- frohbergite (iron ditelluride): r2SCAN formation energy -0.1 eV/atom [measured: formation enthalpy = -17.2 kcal/mol (298 K)]
- Cu4(SO4)Se (P-1): r2SCAN+rVV10 formation energy -0.8 eV/atom
- hexagonal FeInO3 (P63/mmc): r2SCAN+U+rVV10 formation energy -1.8 eV/atom
- Ga2NbO5 (P-1): HSE06 formation energy -2.2 eV/atom
- Ta9B16N25 (P3): r2SCAN formation energy -1.1 eV/atom
- In2Sn2O5 (P-4m2): r2SCAN+rVV10 formation energy -1.5 eV/atom
- Co4Sn5 (C2/m): r2SCAN formation energy 0.1 eV/atom
- Li5N (Pmma): r2SCAN formation energy -0.3 eV/atom
- Ti4Ni3Sn4 (P-43m): r2SCAN formation energy -0.4 eV/atom
- Si2CO2 (R3m): r2SCAN+rVV10 formation energy -1.5 eV/atom
- CuTiSbS4 (Pmn21): r2SCAN+rVV10 formation energy -0.8 eV/atom
- Ru2VO5 (Pm): r2SCAN+U formation energy -1.4 eV/atom
- TlRhO3 (Fd-3m): r2SCAN formation energy -0.9 eV/atom
- SrCoO2F (P-1): r2SCAN+U formation energy -2.5 eV/atom
- SrMoC (Pmmn): r2SCAN formation energy -0.1 eV/atom
- ScC3N5 (P-6): r2SCAN+rVV10 formation energy -0.3 eV/atom
- Ti3Mo (Immm): PBEsol formation energy -0.1 eV/atom
- Sr2CrRuO6 (Cmc21): r2SCAN formation energy -2.4 eV/atom
- HgBeSe2 (P42/m): r2SCAN+rVV10 formation energy -0.5 eV/atom
- Zr2Zn2Sn (Fdd2): r2SCAN formation energy -0.4 eV/atom
- Na3Os2Sb5 (P-1): r2SCAN formation energy -0.1 eV/atom
- Sr3Al2P4 (C2/c): r2SCAN formation energy -1.2 eV/atom
- ScInN2 (P3): r2SCAN formation energy -1.0 eV/atom
- Mg2Ta2O5 (P-3): r2SCAN formation energy -2.8 eV/atom
- Ga5Ge3 (C2/m): r2SCAN formation energy 0.0 eV/atom
- SrCuScF6 (P-1): r2SCAN formation energy -3.5 eV/atom
- Sm4EuNi3C (Pmmn): r2SCAN formation energy -0.2 eV/atom
- Ca11La3Sm2O14 (P4mm): r2SCAN0 formation energy -2.9 eV/atom
- FeNi2Au (Cmcm): r2SCAN formation energy -0.1 eV/atom
- NiNb2N3 (P-62m): r2SCAN formation energy -0.9 eV/atom
- YNb3C3 (C2/m): r2SCAN formation energy -0.6 eV/atom
- ZnSnSb2 (I-42d): r2SCAN+rVV10 formation energy -0.1 eV/atom